Simulation summary

Q: What does HISS give for a Sc-on-Hf substitution (Sc_Hf) in HfSn3S7Te (P3m1) (1 out of 4)?
A: The DOS near EF (about ±0.4 eV) is 0.122 states/eV per atom.

Task: estimate the PBEsol result for Sb substituting for Se in CuGePSe (R3m) (1 in 13).
Answer: DOS near EF (about ±0.4 eV) 0.240 states/eV per atom

Task: estimate the TASK result for a neutral Ni vacancy (site 2 of 3) in Ni3Sb (I4/mmm) (32-atom cell).
Answer: DOS near EF (about ±0.4 eV) 0.702 states/eV per atom

Task: estimate the PBEsol result for a Zn-on-Pt substitution (Zn_Pt) (next to 2 Pt, 4 Si, 4 Ti and 2 Zr) in ZrTiPt2Si2 (Pmc2_1) (1 out of 8).
Answer: DOS near EF (about ±0.4 eV) 0.443 states/eV per atom

Q: What does GAM give for a neutral Nb vacancy defect (Vac_Nb) in TiNbCSn (P-3m1) (supercell of 32 atoms)?
A: The DOS near EF (about ±0.4 eV) is 0.482 states/eV per atom.

Q: What does r²SCAN+SOC give for Au6Sn2BiSb3 (Amm2)?
A: The DOS near EF (about ±0.4 eV) is 0.390 states/eV per atom.

Task: estimate the HSE06 result for Mg8Ag8Zn15Ga (I-4m2).
Answer: DOS near EF (about ±0.4 eV) 0.232 states/eV per atom

Task: estimate the SOGGA result for a Sc-on-Ca substitution (Sc_Ca) in CaCuO2 (P4/mmm) (1 out of 8).
Answer: DOS near EF (about ±0.4 eV) 0.166 states/eV per atom

Task: estimate the r2SCAN result for an Al-on-Sn substitution (Al_Sn) (site 2 of 3) in SnGe (P-1) (1 out of 12).
Answer: DOS near EF (about ±0.4 eV) 0.177 states/eV per atom

Q: What does HSE06 give for Au5Cu2 (C2/c)?
A: The DOS near EF (about ±0.4 eV) is 0.252 states/eV per atom.

Task: estimate the HISS result for a neutral Ge vacancy defect (Vac_Ge) in Zr4Co7Ge6 (Im-3m) (supercell of 34 atoms).
Answer: DOS near EF (about ±0.4 eV) 0.272 states/eV per atom

Q: What does r2SCAN give for CuGaAl (P4/nmm)?
A: The DOS near EF (about ±0.4 eV) is 0.265 states/eV per atom.

Task: estimate the HSE12 result for TiPdNi4 (F-43m).
Answer: DOS near EF (about ±0.4 eV) 0.437 states/eV per atom

Q: What does PBEsol give for an O-on-N substitution (O_N) (next to 2 Hf and 4 Ti) in HfTi3C2N2 (Pmmm) (12.5% O substitution)?
A: The DOS near EF (about ±0.4 eV) is 0.283 states/eV per atom.

Task: estimate the HISS result for TaIr3Al2 (P4/mmm).
Answer: DOS near EF (about ±0.4 eV) 0.251 states/eV per atom

Q: What does HSE06 give for a neutral O vacancy defect (Vac_O) in cubic CaMn7O12 (supercell of 40 atoms) (remark: not the ground state)?
A: The DOS near EF (about ±0.4 eV) is 0.065 states/eV per atom, the near-EF spin polarization is 99.76 %, the total spin magnetic moment of the cell is 56 μ_B and the maximum atom-resolved spin moment is 4.060 μ_B.